Computed values

Calculations on an O atom (bonded to 1 In, 1 Ga and 1 Zn; to 1 In, 1 Ga and 2 Zn without the defect; 3.16 Å from the defect) at interstitial H (charge -1; as H on metal; nearest metals Ga at 1.7 Å, In at 1.9 Å, In at 2.3 Å, Zn at 3.2 Å and Ga at 3.5 Å) in a-In–Ga–Zn–O with cation ratio In:Ga:Zn = 3:1:2 with HSE06 on r2SCAN geometries (remark: such values missed their lab check; a learned potential made the glass; usually not the lowest form at this charge; the sign means little, as η is near 1) yield a C_Q(¹⁷O) of 4.68 MHz. Calculations on the band of the antisymmetric N-H stretch of weakly hydrogen-bonded NH2 bonded to Si (one mode per cell) at the reacting site after the step Ru(chd)(CO)3 → Ru(chd)(CO)2* + CO (chd = 1,3-cyclohexadiene) on β-Si3N4(0001) surface terminated with 6.0 NH2 and 6.0 NH per nm² (cell area 1.5 nm²) with rev-vdW-DF2 (remark: the product may have lower forms) yield an average length of the bonds undergoing the stretching vibration of 1.019 Å. Calculations on Ru(C6H6)(tmm) adsorbed on Ru(0001) precovered with 10.1 O per nm² (1.59 nm² cell, tmm: trimethylenemethane) with optB88-vdW//rev-vdW-DF2 (remark: the same calculation in rev-vdW-DF2 missed its lab check on clean surfaces) yield a binding energy to the surface (negative if bound) of -1.21 eV and a change in adsorption energy relative to the clean surface (positive = weaker binding) of 0.43 eV. With HSE06-D3(BJ)//r2SCAN+rVV10, we obtain for the reaction Co* + CH3CN(g) → Co(CH3CN)* at the added Co atom (originally bonded to 4 Cl) on (10-14) CoCl2 with one additional CoCl2 unit (1.49 nm² surface cell) (remark: not checked against measurements) a reaction energy of the ligand's uptake of -1.53 eV. Calculations on an As dangling bond (backed by two Ga and one In) with added OH near the interface of Al2O3 on In0.5Ga0.5As(110) (0.6 Å beneath interface 1 in In0.5Ga0.5As, upper (110) In0.5Ga0.5As–Al2O3 interface) with r²SCAN (remark: one site in one model; the defect moves or rebonds away from this site; the site was built around H, so may be tight; a lower structure may be missing; the passivant also bonds to other atoms; a nearby site is lower; a lower state of another sort isn't counted; not checked against measurements) yield a binding energy of OH at the defect relative to a free OH radical (positive if bound), same charge 0 before and after of 3.08 eV. Calculations on CH3CCHC(CH3)O_ads → CH3CCHCCH3_ads + O_ads on aluminum-terminated Ni2Al3(10-11) with r2SCAN+rVV10//rev-vdW-DF2 (remark: not checked against measurements) yield a ΔE of reaction with adsorbates at infinite separation of -1.59 eV. With r²SCAN, we obtain for an interstitial metal impurity, Ca, in hydrogenated amorphous Si with 10 at.% H (charge state 0, averaged over the lowest-energy site in each cell) (remark: this method missed its lab check; a learned potential made the glass) a distance from Ca to its nearest neighbor of 2.50 Å. Calculations on the Ga_Hf-Al_Hf complex in HZO (HfZrO4) (#7) (polar orthorhombic phase, Hf and Zr in alternate (001) planes, charge -1, spin 1/2, about C1 symmetry, nucleus: Zr with 7 O at 2.05 to 2.34 Å, 3.5 Å from the atom with the most spin) with HSE (remark: this charge is never the stable one) yield a quadrupolar coupling constant of ⁹¹Zr of -26.0 MHz, an asymmetry parameter η of 0.75, a local spin population from Voronoi analysis of -0.001 electrons, a s-projected spin magnetization within the atom's PAW sphere of -0.001 electrons and a d contribution to the site's PAW-sphere spin magnetisation of -0.001 electrons.